Computed values

Within DFT-r2SCAN, Ca3LaSe4 [Cmmm] is found to have a density of states N(E) averaged over approximately EF ± 0.2 eV of 0.276 states/eV per atom. tetragonal AgLaSbF [P4/nmm] (using the LaAgAsF cell parameters) was studied in v2-sregTM, where its density of states N(E) averaged over approximately EF ± 0.2 eV equals 0.040 states/eV per atom. rhombohedral NiSe₂ [R3̄m] (using the NiS₂ cell parameters) was studied in rVV10, where its density of states N(E) averaged over approximately EF ± 0.2 eV equals 0.613 states/eV per atom and its mean Fermi velocity ⟨vF⟩ equals 4.365 10⁵ m/s. Within TPSS, 1T-SiTe₂ [P3̄m1] is found to have a density of states N(E) averaged over approximately EF ± 0.2 eV of 0.473 states/eV per atom and a mean Fermi velocity ⟨vF⟩ of 5.229 10⁵ m/s. Within DFT-PBEsol, rhombohedral YSc₂Se [R3m] is found to have a density of states N(E) averaged over approximately EF ± 0.2 eV of 1.215 states/eV per atom and a mean Fermi velocity ⟨vF⟩ of 1.413 10⁵ m/s. rhombohedral AlRuIn₂O₆ [R3̄] (using the Bi₂RuAlO₆ cell parameters) was studied in WC, where its density of states N(E) averaged over approximately EF ± 0.2 eV equals 0.457 states/eV per atom, its spin polarisation in the vicinity of the Fermi level equals -98.65 % and its max. atomic spin moment ms equals 0.787 μ_B. Within DFT (LDA), cubic Zn₇Pt [Fm3̄m] is found to have a density of states N(E) averaged over approximately EF ± 0.2 eV of 0.238 states/eV per atom. Within DFT (LDA), TaNbPt [P4/nmm] is found to have a density of states N(E) averaged over approximately EF ± 0.2 eV of 0.793 states/eV per atom. cubic PbAu₂ [Fm3̄m] was studied in AM05, where its density of states N(E) averaged over approximately EF ± 0.2 eV equals 0.412 states/eV per atom and its mean Fermi velocity ⟨vF⟩ equals 9.597 10⁵ m/s. cubic Au₇Ru [Fm3̄m] was studied in LDA (VWN), where its density of states N(E) averaged over approximately EF ± 0.2 eV equals 0.917 states/eV per atom. IrCuAl2 [Cmme] was studied in DFT-r2SCAN, where its density of states N(E) averaged over approximately EF ± 0.2 eV equals 0.072 states/eV per atom. cubic PdTa₇ [Pm3̄] was studied in DFT-HSE06, where its density of states N(E) averaged over approximately EF ± 0.2 eV equals 0.757 states/eV per atom. tetragonal Co₂Y₂LaB₂O₃ [I4/mmm] (-0.5% equibiaxial strain in (001)) was studied in DFT-PBEsol, where its density of states N(E) averaged over approximately EF ± 0.2 eV equals 0.361 states/eV per atom, its energy relative to the unstrained structure equals 0.766 meV per atom and its mean in-plane stress σ∥ (positive = tensile) equals -1.886 GPa. trigonal VMoHfTe₆ [P3m1] was studied in rev-vdW-DF2, where its density of states N(E) averaged over approximately EF ± 0.2 eV equals 0.583 states/eV per atom, its spin polarisation in the vicinity of the Fermi level equals 36.42 % and its max. atomic spin moment ms equals 1.311 μ_B. Within AM05, rhombohedral AgAlF₆ [R3̄] (-3% uniaxial deformation along [0001], cell otherwise fixed) (remark: doubtful: the average over energy may be far from the value at the Fermi level itself, and can even change the other way) is found to have a density of states N(E) averaged over approximately EF ± 0.2 eV of 1.328 states/eV per atom. CdZr3N [Cmcm] was studied in DFT (LDA), where its density of states N(E) averaged over approximately EF ± 0.2 eV equals 0.597 states/eV per atom. orthorhombic CuFeNiCo [Pmm2] was studied in DFT-PBEsol, where its density of states N(E) averaged over approximately EF ± 0.2 eV equals 0.784 states/eV per atom, its spin polarisation in the vicinity of the Fermi level equals -55.53 % and its max. atomic spin moment ms equals 2.534 μ_B. Within DFT-PBEsol, 1T-PdSe₂ (+1.2% [0001] uniaxial strain) is found to have a density of states N(E) averaged over approximately EF ± 0.2 eV of 0.411 states/eV per atom, a mean Fermi velocity ⟨vF⟩ of 5.722 10⁵ m/s, an energy relative to the unstrained structure of 0.469 meV per atom and a uniaxial stress σ (positive in tension) of 0.687 GPa. Within DFT-PBEsol, orthorhombic ordered TiSi₀.₅Ge₀.₅ [Pmmm] is found to have a density of states N(E) averaged over approximately EF ± 0.2 eV of 0.593 states/eV per atom and a mean Fermi velocity ⟨vF⟩ of 3.724 10⁵ m/s. cubic AuRh₂Ge [Fm3̄m] was studied in vdW-DF3-opt2, where its density of states N(E) averaged over approximately EF ± 0.2 eV equals 0.626 states/eV per atom and its mean Fermi velocity ⟨vF⟩ equals 3.828 10⁵ m/s. Within DFT-HSE06, Al4Co5 [I4/mmm] is found to have a density of states N(E) averaged over approximately EF ± 0.2 eV of 0.137 states/eV per atom, a spin polarisation in the vicinity of the Fermi level of 34.29 % and a max. atomic spin moment ms of 1.931 μ_B. tetragonal Bi₄Au₄Sr [I4/m] was studied in DFT-PBEsol, where its density of states N(E) averaged over approximately EF ± 0.2 eV equals 0.323 states/eV per atom. Sc4RhCu3 [P4/mmm] was studied in DFT-PBEsol, where its density of states N(E) averaged over approximately EF ± 0.2 eV equals 0.735 states/eV per atom, its polycrystalline shear modulus in the Voigt-Reuss-Hill approximation equals 40.87 GPa, its Hill Young's modulus EH equals 109.0 GPa, its C11 equals 145.5 GPa, its C12 equals 96.45 GPa and its C13 equals 86.44 GPa. orthorhombic Al₃Ni₂CoZr₂Hf [Amm2] was studied in DFT-HSE06, where its density of states N(E) averaged over approximately EF ± 0.2 eV equals 0.471 states/eV per atom.